When a surface Ru atom (bonded to 9 Ru, and to C of the adsorbate; level with the adsorbate-free surface's top heavy atom) beside intact adsorbed HfCp2Me2 on bare Ru(0001) (coverage 0.99 per nm²) is calculated with PBEsol ΔSCF on r²SCAN+rVV10 geometries (remark: its lab check passed, but had no case like this; at best metastable, as a reacted form is lower), the Ru 3d5/2 core-level binding energy (CLBE, Fermi-level reference, aligned to one measured peak) is 279.74 eV and the ruthenium 3d5/2 core-electron binding energy shift (ΔCEBE) from the same level in the substrate is -0.25 eV.

We ran RPBE ΔSCF on r²SCAN+rVV10 geometries on a surface Ru atom (bonded to 6 Al and 4 Ru, and to Al of the adsorbate; level with the adsorbate-free surface's top heavy atom) beside reacted AlCl3 (split into AlCl2 (on Ru) and Cl (on Al and Ru)) on bare RuAl(110) (coverage 1.00 per nm²) (remark: its lab check passed, but had no case like this; its calibration, in a metal, may not carry over; other products may be lower) and found that its Ru 3d5/2 core-level binding energy (CLBE, Fermi-level reference, aligned to one measured peak) is 278.76 eV.